Calculated properties

The Sb(Si)–Au(Si) complex in c-Si (ground-state structure at each charge state q) was studied in DD-r²SCAN (remark: the spin is unsure), where its algebraically smallest eigenvalue of P_ij, the elastic dipole tensor, in the 0 charge state (positive if the crystal expands) equals -1.0 eV, its median of the three elastic dipole tensor eigenvalues for the defect with charge 0 (positive when the crystal tends to expand) equals 13.2 eV and its highest principal component of the elastic dipole tensor, P_max (charge state 0, positive for expansion of the host) equals 14.1 eV.

The Zr(Al)–Zn(Al) complex in wurtzite AlN (ground-state structure at each charge state q) was studied in DFT-HSE06 (remark: not checked against measurements), where its algebraically smallest eigenvalue of P_ij, the elastic dipole tensor, in the 0 charge state (positive if the crystal expands) equals 11.8 eV, its median of the three elastic dipole tensor eigenvalues for the defect with charge 0 (positive when the crystal tends to expand) equals 17.9 eV and its highest principal component of the elastic dipole tensor, P_max (charge state 0, positive for expansion of the host) equals 18.6 eV.

Within DFT-r2SCAN, the Zr(Al)–Mg(Al) complex in alpha-Al2O3 (ground-state structure at each charge state q) (remark: the supercell may bias an open shell's anisotropy; not checked against measurements) is found to have an algebraically smallest eigenvalue of P_ij, the elastic dipole tensor, in the -1 charge state with E_F at the valence-band edge (positive if the crystal expands) of 18.1 eV, a P_2 (principal elastic dipole components ordered P_1 ≤ P_2 ≤ P_3, positive = expansive), q = -1, E_F = E_VBM of 30.1 eV and a P_max(q = -1, E_F = E_VBM), largest eigenvalue of the elastic dipole tensor (positive = expansion) of 32.9 eV.

Within DD-r²SCAN, the Li(i)–In(Hf) complex in monoclinic HfO2 (ground-state structure at each charge state q) (remark: not checked against measurements) is found to have an algebraically smallest eigenvalue of P_ij, the elastic dipole tensor, in the 0 charge state (positive if the crystal expands) of 1.9 eV, a median of the three elastic dipole tensor eigenvalues for the defect with charge 0 (positive when the crystal tends to expand) of 4.5 eV and a highest principal component of the elastic dipole tensor, P_max (charge state 0, positive for expansion of the host) of 11.0 eV.

Ga on Si's site next to S on C's site in 4H-SiC (P63mc) (in its lowest form at each charge) was studied in DFT-HSE06 (remark: not checked against measurements), where its algebraically smallest eigenvalue of P_ij, the elastic dipole tensor, in the +1 charge state with E_F at the valence-band edge (positive if the crystal expands) equals 16.3 eV, its P_2 (principal elastic dipole components ordered P_1 ≤ P_2 ≤ P_3, positive = expansive), q = +1, E_F = E_VBM equals 19.4 eV and its P_max(q = +1, E_F = E_VBM), largest eigenvalue of the elastic dipole tensor (positive = expansion) equals 21.5 eV.

The Ge(Ga)–F(N) complex in wurtzite GaN (ground-state structure at each charge state q) was studied in DD-r²SCAN (remark: the pair may not be bound; not checked against measurements), where its algebraically smallest eigenvalue of P_ij, the elastic dipole tensor, in the +3 charge state with E_F at the valence-band edge (positive if the crystal expands) equals 4.1 eV, its P_2 (principal elastic dipole components ordered P_1 ≤ P_2 ≤ P_3, positive = expansive), q = +3, E_F = E_VBM equals 13.7 eV and its P_max(q = +3, E_F = E_VBM), largest eigenvalue of the elastic dipole tensor (positive = expansion) equals 14.3 eV.

The H(i)–Te(As) complex in zinc-blende GaAs (F-43m) (ground-state structure at each charge state q) was studied in DFT-HSE06 (remark: the pair may not be bound), where its algebraically smallest eigenvalue of P_ij, the elastic dipole tensor, in the +2 charge state with E_F at the valence-band edge (positive if the crystal expands) equals 10.9 eV, its P_2 (principal elastic dipole components ordered P_1 ≤ P_2 ≤ P_3, positive = expansive), q = +2, E_F = E_VBM equals 11.6 eV and its P_max(q = +2, E_F = E_VBM), largest eigenvalue of the elastic dipole tensor (positive = expansion) equals 14.9 eV.

Within HSEsol, the Sb(Sn)–Al(Sn) complex in rutile SnO2 (P4_2/mnm) (ground-state structure at each charge state q) (remark: the supercell may bias an open shell's anisotropy; not checked against measurements) is found to have an algebraically smallest eigenvalue of P_ij, the elastic dipole tensor, in the +1 charge state with E_F at the valence-band edge (positive if the crystal expands) of -20.1 eV, a P_2 (principal elastic dipole components ordered P_1 ≤ P_2 ≤ P_3, positive = expansive), q = +1, E_F = E_VBM of -16.5 eV and a P_max(q = +1, E_F = E_VBM), largest eigenvalue of the elastic dipole tensor (positive = expansion) of -4.8 eV.

Within DFT-r2SCAN, Al on Y's site next to interstitial O in cubic Y2O3 (Ia-3) (in its lowest form at each charge) (remark: not checked against measurements) is found to have an algebraically smallest eigenvalue of P_ij, the elastic dipole tensor, in the -2 charge state with E_F at the valence-band edge (positive if the crystal expands) of 0.3 eV, a P_2 (principal elastic dipole components ordered P_1 ≤ P_2 ≤ P_3, positive = expansive), q = -2, E_F = E_VBM of 2.2 eV and a P_max(q = -2, E_F = E_VBM), largest eigenvalue of the elastic dipole tensor (positive = expansion) of 15.2 eV.

Within DFT-r2SCAN, the Sn(C)–Mg(C) complex in cubic diamond (C) (ground-state structure at each charge state q) is found to have an algebraically smallest eigenvalue of P_ij, the elastic dipole tensor, in the 0 charge state (positive if the crystal expands) of 32.4 eV, a median of the three elastic dipole tensor eigenvalues for the defect with charge 0 (positive when the crystal tends to expand) of 80.7 eV and a highest principal component of the elastic dipole tensor, P_max (charge state 0, positive for expansion of the host) of 80.7 eV.

The V(Ga)–Te(P) complex in 3C-GaP (ground-state structure at each charge state q) was studied in DFT-HSE06 (remark: the spin is unsure; not checked against measurements), where its algebraically smallest eigenvalue of P_ij, the elastic dipole tensor, in the 0 charge state (positive if the crystal expands) equals 0.3 eV, its median of the three elastic dipole tensor eigenvalues for the defect with charge 0 (positive when the crystal tends to expand) equals 1.6 eV and its highest principal component of the elastic dipole tensor, P_max (charge state 0, positive for expansion of the host) equals 4.7 eV.

The C(B)–C(B) complex in zinc-blende BN (ground-state structure at each charge state q) was studied in DFT-HSE06 (remark: not checked against measurements), where its algebraically smallest eigenvalue of P_ij, the elastic dipole tensor, in the 0 charge state (positive if the crystal expands) equals -5.8 eV, its median of the three elastic dipole tensor eigenvalues for the defect with charge 0 (positive when the crystal tends to expand) equals 11.7 eV and its highest principal component of the elastic dipole tensor, P_max (charge state 0, positive for expansion of the host) equals 12.2 eV.

Cd on Ge's site in rutile GeO2 (P42/mnm) (in its lowest form at each charge) was studied in DFT-HSE06 (remark: the supercell may bias an open shell's anisotropy; not checked against measurements), where its algebraically smallest eigenvalue of P_ij, the elastic dipole tensor, in the -1 charge state with E_F at the valence-band edge (positive if the crystal expands) equals 14.1 eV, its P_2 (principal elastic dipole components ordered P_1 ≤ P_2 ≤ P_3, positive = expansive), q = -1, E_F = E_VBM equals 23.1 eV and its P_max(q = -1, E_F = E_VBM), largest eigenvalue of the elastic dipole tensor (positive = expansion) equals 26.9 eV.

Within DFT-HSE06, the H(i)–Si(Al) complex in rhombohedral perovskite LaAlO3 (ground-state structure at each charge state q) (remark: rough, as the host's stress is far from linear; not checked against measurements) is found to have an algebraically smallest eigenvalue of P_ij, the elastic dipole tensor, in the 0 charge state (positive if the crystal expands) of -8.2 eV, a median of the three elastic dipole tensor eigenvalues for the defect with charge 0 (positive when the crystal tends to expand) of 2.6 eV and a highest principal component of the elastic dipole tensor, P_max (charge state 0, positive for expansion of the host) of 19.5 eV.

Within DFT-PBEsol, Pt(i) in zincite (ZnO) (lowest-energy state along the hop path) (remark: a rival form or path lies close; not checked against measurements) is found to have an algebraically smallest eigenvalue of P_ij, the elastic dipole tensor, in the 0 charge state (positive if the crystal expands) of 13.1 eV, a median of the three elastic dipole tensor eigenvalues for the defect with charge 0 (positive when the crystal tends to expand) of 18.2 eV and a highest principal component of the elastic dipole tensor, P_max (charge state 0, positive for expansion of the host) of 20.5 eV.

Within DFT-HSE06, the S(P)–P(In) complex in zinc-blende InP (ground-state structure at each charge state q) is found to have an algebraically smallest eigenvalue of P_ij, the elastic dipole tensor, in the +1 charge state with E_F at the valence-band edge (positive if the crystal expands) of -8.4 eV, a P_2 (principal elastic dipole components ordered P_1 ≤ P_2 ≤ P_3, positive = expansive), q = +1, E_F = E_VBM of -8.4 eV and a P_max(q = +1, E_F = E_VBM), largest eigenvalue of the elastic dipole tensor (positive = expansion) of 9.0 eV.